At the PBE+D3(BJ) level, Al4Se3S [No. 156] (-1.5% biaxial strain in the (0001) plane) shows a mean atomic volume of 23.2 Å^3/atom.